Formula, Symmetry, Case, Theory, Remark, A_iso(¹⁸¹Ta) [MHz]
monoclinic O2Zr, P21/c, "nitrogen–tantalum defect pair (N_O–Ta_Zr), charge -1, spin 1/2, on the O site with 4 Zr at a mean 2.21 Å, about C1 symmetry, nucleus: Ta with 6 O at 2.06 to 2.26 Å and 1 N at 2.11 Å, part of the defect and with the most spin", PBEsol on HSE06 geometries, "transition-metal guests' couplings missed their lab check; much of the isotropic part may be the PAW potential's error; the PAW potential made test molecules' isotropic parts too large; the orbital term is left out, and may be large; the isotropic part lacks core polarization", -178